DFT results

formula & system & theory & work function [eV] \\
\hline
HfSiTe & two-dimensional crystal, +0.5% equibiaxial in-plane strain & BLYP & 4.5 \\